Computed values

Within GGA-PBEsol, Li3Pt3H4 (Pmmm) is found to have a V/N of 9.1 Å³/atom.

LuNiIn4 (Cmcm, No. 63) was studied in r²SCAN, where its formation energy per atom equals -0.32 eV per atom.